compound & case & method & enthalpy of mixing from the two-dimensional end members Bi2Te2Se and Sb2Te2Se of the same structure type [meV per atom] \\
\hline
Bi3SbTe4Se2 & 2D form & DFT (PBE) & 4.248 \\